Simulation summary

At the HSE06 level, Ru₃Ni in Pmm2 shows a N(E) within ~0.2 eV of E_F of 0.752 states/eV per atom and an average Fermi velocity of 4.602 10⁵ m/s. According to TM, MnNi₇ in Fm3̄m has a V/N of 10.7 Å3/atom.